Calculated properties

At the PBEsol at r2SCAN's lattice level, a C dopant on an O site in ferroelectric orthorhombic hafnium oxide (net charge -2, oxygen site of coordination number 4, defect symmetry C1) shows a mean distance from C to 4 Hf neighbours (for the defect's C) of 2.105 Å.